Within ωB97M-V/SMD//B3LYP-D4, the second saddle point on the aqueous F⁻ cleavage path of the Si-Si bond of Si(SiH3)(OH)2-SiH3 (cluster model of silicon) (2 further explicit waters, etchant at 1 mol/L, associative path; at this point: Si-Si breaks) is found to have a Si-Si WBO (bond to leaving group) of 0.32, a q_IAO(central Si) of 1.45 e and a q_IAO(leaving Si) of -0.19 e. Within r2SCAN+rVV10, (Si, Ti)-codoped t-HfO2 (P42/nmc) with dopants on 6.25% and 6.25% of cation sites, respectively (σ = 0, single SQS configuration, Hf28Si2Ti2O64) (remark: the tetragonal cell is distorted, and is tetragonal only on average) is found to have a theoretical density of 9.769 g/cm3. N on S's site next to a vacancy of S in 2H-WS2 (space group P63/mmc) (2H polytype, at the measured lattice, charge +1, C3v symmetry, atom: the defect's N, with 3 W as neighbours) was studied in r2SCAN, where its maximum eigenvalue of the atom's 3×3 on-site Hessian block (all other atoms frozen) equals 27.6 eV/Å², its intermediate principal value of the onsite force-constant tensor Φii (all other atoms clamped) equals 27.3 eV/Å² and its self-force constant along the softest principal axis with the rest of the lattice frozen equals 10.6 eV/Å². Within r2SCAN-D4//ωB97X-D3(BJ), the reactant-side complex in the gas-phase protolytic ligand exchange ScCl3 + CH3C(O)OH → Sc(CH3C(O)O)Cl2 + HCl (spin multiplicity 1) (remark: not checked against measurements) is found to have a H − H(separated reactants) at 298 K of -167.6 kJ/mol. Within r2SCAN+rVV10 on rev-vdW-DF2 geometries, an ordered monolayer of the carboxylic acid C7HF5O2 (R-COOH → RCOO* + ½ H2, R = pentafluorophenyl) on bare (110)-oriented RuAl surface (remark: not checked against measurements; r2SCAN+rVV10's magnetism here may be an artefact; a small difference, which magnifies errors) is found to have a differential reaction energy per molecule from 2.66 to 3.19 molecules/nm² (negative = favorable) of -2.3 eV and a differential reaction energy per molecule from 3.19 to 3.99 molecules/nm² (negative = favorable) of -2.3 eV. The O_N–V_N complex in BN (boron nitride) (space group F-43m) (charge +1, spin 1/2, about Cs symmetry, nucleus: B with 4 N at 1.54 to 1.57 Å, 3.92 Å from the atom with the most spin, mean of 2 alike) was studied in HSE06 (remark: this charge is never the stable one), where its ¹¹B nuclear quadrupole coupling eQV_zz/h equals -0.06 MHz, its net unpaired spin inside the atomic Voronoi polyhedron equals 0.009 electrons, its atomic s spin population ρs (PAW sphere) equals 0.001 electrons and its net p-electron spin within the atom's projector augmented-wave sphere equals 0.006 electrons. interstitial H near the Si2N2O/Si(001) interface (host a-Si2N2O, depth from interface 2: 0.1 Å, bonded neighbors: 1 N at q = +1, 1 Si at q = -1) was studied in TASK (remark: one site in one model; one charge is only metastable; its depth differs with its charge; the same calculation in HSE06 missed its lab check), where its +1/0 CTL with respect to the VBM of Si equals 1.18 eV. Au_i in Aurivillius-phase strontium bismuth tantalum oxide (space group Cmc21) (growth conditions chosen to minimise the dopant's formation energy, Au chemical potential 0 eV referenced to the element) was studied in r2SCAN with HSE06 band edges (remark: a lower state may be missing; not checked against measurements), where its defect formation energy at the valence band maximum (q = +4) equals -3.48 eV, its defect formation energy at the valence band maximum (q = +3) equals -2.67 eV, its defect formation energy at the valence band maximum (q = +2) equals -0.58 eV, its defect formation energy at the valence band maximum (q = +1) equals 0.71 eV, its defect formation energy at the valence band maximum (q = 0) equals 4.36 eV and its defect formation energy at the valence band maximum (q = -1) equals 7.06 eV. Within LAK on r2SCAN geometries, a Ga atom (bonded to 5 O; 3.71 Å from the defect) at an O vacancy holding one H (charge -1; as H on metal; the missing O was bonded to 2 In and 2 Ga; nearest metals In at 1.9 Å, Ga at 1.9 Å, Ga at 2.1 Å, In at 2.6 Å and Ga at 3.5 Å) in amorphous In-Ga oxide (In:Ga = 2:1) (remark: such values missed their lab check; a learned potential made the glass; metals trap two of the electrons, and in HSE06 such forms are almost never as stable as charge +1) is found to have a quadrupole interaction constant C_Q of the ⁷¹Ga nucleus of 27.4 MHz. Within r2SCAN ΔSCF on HSE06 geometries, a Hf atom (bonded to 6 O at 2.01 to 2.16 Å; 4.0 Å from the defect's centre; 4.3 Å into the amorphous HfO2 from the interface) at interstitial O (charge -2; 5.8 Å into the amorphous HfO2 from the interface) in a stack of a-HfO2 on a-InGaZnO4 (remark: atoms' shifts narrowly missed their lab check; one small model of the interface; includes a wider rearrangement of the stack; atoms move off their sites; the frozen core made Hf's shifts 21% too large in test molecules) is found to have a ΔBE (Hf 4f, same atom, with defect minus without) of -0.63 eV. solid Pb(C11H21Si2)2 (C11H21Si2 has SMILES C[Si](C)(C)c1cc[c-]([Si](C)(C)C)c1) (P21/c molecular crystal with 4 formula units in the primitive unit cell) was studied in rev-vdW-DF2 (remark: this method missed its lab check on differences between like compounds; this functional's sublimation energies depend on the pseudopotentials), where its E_sub (no ZPE or thermal corrections) equals 149.7 kJ/mol, its ΔH_sub(298 K) estimated as ΔE_static − 2RT equals 144.8 kJ/mol, its crystal dissociation energy into unrelaxed monomers equals 154.9 kJ/mol and its negative of the intramolecular strain energy in the crystal equals -5.1 kJ/mol. An O atom (in a molecule with no bond to the surface; bonded to 3 H; donating 3 H bonds to O) of intact adsorbed H2O on OH-terminated AlN(0001) with H2O replacing OH on one in four of the top Al atoms (at a coverage of 1.00/nm²) was studied in r2SCAN ΔSCF on r2SCAN+rVV10 geometries (remark: not checked against measurements; the slab has an unscreened polarization field; the surface is metastable, as it has a lower form), where its EB(O 1s) − EB(O 1s of O bonded to 2 H in gas-phase H2O) equals -1.75 eV, its initial-state contribution to the O 1s core-level shift relative to O bonded to 2 H in gas-phase H2O equals 0.54 eV and its final-state component ΔE_final of the O 1s shift from O bonded to 2 H in H2O gas equals -2.29 eV. Within one-shot HSE06 on r2SCAN+rVV10 orbitals and geometries, a slab model of the orthorhombic Pca21 HfO2 (100) surface (free-standing, 6 cation layers) (polar axis c, 1×2 cell, bare surfaces, 1 Zr substituting for Hf per 51 Å² cell, dopants in the second cation layer) (remark: the same calculation in r2SCAN+rVV10 missed its lab check) is found to have a segregation energy from the film's middle (negative if favorable) of -0.008 eV per Zr. The S_As–Zn_Ga complex in zinc-blende gallium monoarsenide (charge 0, C3v symmetry, atom: the defect's S, with 3 Ga and 1 Zn as neighbours) was studied in PBEsol at r2SCAN's lattice, where its Einstein frequency along the stiffest axis (all other atoms fixed, 64-site supercell, single k-point) equals 242 cm⁻¹. Within PBE0-D3(BJ)/SMD//B3LYP-D4, Ge–O bond cleavage in Ge(OGeH3)2(OH)-OGeH3 (a cluster model of GeO2) by HF in aqueous solution (associative attack at 1 molar etchant, with 3 more water molecules included explicitly) (remark: this method missed its lab check) is found to have a ΔGRC relative to isolated reactants (T = 25 °C) of 8.5 kJ/mol, a ΔG of TS1 for Ge-F bond formation at 25 °C with respect to the separate reactants of 46.9 kJ/mol, a Gibbs free energy at 25 °C of adduct intermediate Int1 referenced to the infinitely separated reactants of 26.8 kJ/mol, a Gibbs energy ΔG of transition state 2 (transfer of hydrogen) relative to the infinitely separated reactants at 25 °C of 32.6 kJ/mol, a G(INT2, adduct) − G(separated reactants) at 25 °C of 16.3 kJ/mol and a relative free energy ΔG of the adduct INT3 at 25 °C with the separated reactants as reference of 18.1 kJ/mol. the gas-phase dissociative electron attachment e⁻ + P(NEt2)2(OH) → P(NEt2)(OH) + NEt2⁻ was studied in r2SCAN-D4//ωB97X-D3(BJ) (remark: not checked against measurements), where its thermochemical onset at 0 K equals 2.10 eV. A surface F atom (bonded to 2 Al; 1.4 Å below the adsorbate-free surface's top heavy atom) beside reacted HfCl4 (split into Cl3Hf (on F) and Cl (on Al)) on α-Al2O3(1-102) after fluorination, carrying 8.2 terminal and 8.2 bridging F atoms per nm² (at a coverage of 0.82/nm²) was studied in r2SCAN on r2SCAN+rVV10 geometries (remark: the surface is metastable, as it has a lower form; other products may be lower), where its ground-state partial charge on F from Bader analysis equals -0.87 e and its Bader charge of F with the core hole (hole charge included) equals -0.05 e. the product complex of the gas-phase silylation Ti(N(CH3)2)2Cl2 + Si2H6 → Ti(N(CH3)2)(SiH3)Cl2 + SiH3N(CH3)2 (singlet) was studied in ωB97X-D3(BJ), where its ΔS(298 K, 1 bar) relative to separated reactants equals -177.3 J/(mol K) and its Σq_Hirshfeld (atoms of reactant 1) equals 0.03 e. The removal of one surface atom as GaCl3(g) on GaN(10-10) with one NH2 on each top Ga and one H on each top N, after 4.1 NH2 per nm² are replaced by Cl (0.99 nm² supercell) was studied in HSE06//r2SCAN+rVV10 (remark: not checked against measurements; an upper bound), where its removal energy of the most easily removed site found, with surface species providing any ligands equals 8.88 eV. the reaction AlH* → Al* + H* on Al-terminated NiAl(100) was studied in RPBE//rev-vdW-DF2 (remark: this method puts whole depositions too far uphill), where its reaction energy E_rxn, non-interacting separate adsorbates equals -0.15 eV. Within r2SCAN, a Zn atom (bonded to 4 O; 3.30 Å from the defect) at interstitial H (charge +1; as a hydroxyl; nearest metals Zn at 2.2 Å, Zn at 2.4 Å, Ga at 2.4 Å, In at 2.7 Å and Zn at 2.8 Å) in amorphous 1:3:6 indium-gallium-zinc oxide (remark: such values missed their lab check; a learned potential made the glass) is found to have a nuclear quadrupole coupling constant C_Q of ⁶⁷Zn of -19.1 MHz and an EFG tensor asymmetry of 0.73. Within PBEsol, the band of the bend of OH bonded to Hf and Si (one mode per cell) at the reacting site after the step O-HfCl3* + H2 → O-HfHCl2* + HCl (earlier: HfCl4 binds at O-H and loses Cl as HCl) on α-cristobalite SiO2(101) with a single-silanol density of 4.9 nm⁻² (1.6 nm² surface cell) (remark: such values missed their lab check in r2SCAN+rVV10; the product may have lower forms) is found to have a harmonic frequency ω of 1152 cm⁻¹. polar orthorhombic (Pca21) ZrO2 with Al on 6.25% of the cation sites and compensating vacancies on 1.56% of the O sites, with the dopants filling adjacent cation planes in turn, normal to the polar phase's b axis (stress-free, Zr30Al2O63 cell, uniform polarization reversal with oxygen crossing the cation planes, through Pbcm) was studied in PBEsol (remark: not checked against measurements), where its switching barrier Eb equals 145.5 meV per formula unit, its energy of the switched state referenced to the as-built state, dopants staying on the same sites equals 0.1 meV per formula unit and its spontaneous polarization Ps (half the switched charge along c) equals 74.2 μC/cm2. Interstitial F in W2C (space group P-31m) (most stable site, F next to 8 C and 6 W, F taken from F2 gas) was studied in r2SCAN (remark: not checked against measurements), where its dissolution energy neglecting zero-point vibrations equals -0.09 eV and its dissolution energy including zero-point vibrational energy equals -0.09 eV. the insertion GaF3(g) + SiHCl(g) → Ga(SiHClF)F2(g) was studied in PW6B95-D3(BJ)//ωB97X-D3(BJ), where its molar reaction enthalpy ΔrH at T = 298 K equals -278.0 kJ/mol. Within rev-vdW-DF2, the surface reaction SiH3CH3* ⟶ SiH2CH3* + H* over Si-terminated MnP-type RhSi (011) (b < a < c) bearing 12.6 Si per nm² of precoverage (supercell area of 1.58 nm²) (remark: not checked against measurements; the search may have missed a lower arrangement of the layer) is found to have a reaction energy E_rxn, non-interacting separate adsorbates of -0.76 eV. Si(OH)3-OH + H2O (H3PO4-assisted) in water, Si-O bond cleavage (extra explicit H2O: 3, etchant: 1 M, path: second alternative to the lowest found, mechanism: associative) was studied in ωB97M-V/SMD//B3LYP-D4 (remark: this method missed its lab check), where its effective activation Gibbs energy at 25 °C (maximum rise above the lowest preceding minimum, reactants included) equals 78.7 kJ/mol. O_i in amorphous InGaZnO4 (relative to (1/2)O2 with EF at the CB minimum, site whose relaxed q = 0 state is a peroxy group, bonds in Å: first O to Ga 1.88 and Zn 2.07, second O to Zn 2.00 and 2.22) was studied in HISS (remark: a learned potential made the glass; not checked against measurements, and a related check on crystals missed; a single hole may be bound too weakly; one site in one model; includes a lasting rearrangement of the glass; a lower form of another sort isn't counted), where its formation energy in charge state -1 equals 0.02 eV. The etch step ClF3(g) → ClF (near the surface, with no covalent bond to it) + F (on 1 As) + F (on 1 In) (ClF3 breaking its Cl-F bond) on bare In0.5Ga0.5As(110) (1.46 nm² cell) was studied in HSE06-D3(BJ)//r2SCAN+rVV10 (remark: its k-points omit Γ, so the gap may be too wide; the alloy is an ordered stand-in), where its calculated E_gap (thin slab, incl. surface states, before reaction) equals 1.97 eV, its E_HOMO (slab, before reaction, vs. vacuum) equals -5.54 eV and its vacuum-aligned LUMO level of the starting slab equals -3.57 eV. The As_C–C_i complex in cubic diamond (carbon) (charge -1, Cs symmetry, local vibrational mode: the 4th highest of 5 found about its light atoms, mostly of atoms other than the defect's C) was studied in r2SCAN (remark: the defect has a further local mode, which wasn't calculated), where its harmonic frequency ω equals 1433 cm⁻¹. Within r2SCAN, cleavage along a (111) plane doped with Sn at Ir sites in Ir (iridium) (space group Fm-3m) (Sn coverage 3.91 atoms nm⁻² or 1 per 4 primitive 1×1 cells, no net cell charge, cleavage through a 2.22 Å interlayer gap) (remark: not checked against measurements) is found to have a relaxed cleavage energy (sum over both faces) of 3.93 J m-2. the reaction HCOOH* → HCOO* + H* on Ru(0001) precovered with 0.6 p-cymene per nm² (1.59 nm² cell, cymene: p-cymene) was studied in r2SCAN+rVV10//rev-vdW-DF2 (remark: the same calculation in rev-vdW-DF2 missed its lab check on clean surfaces' barriers; the clean surface's cell may differ in width), where its ΔETS relative to the clean surface (gas-phase reference for both) equals -0.01 eV.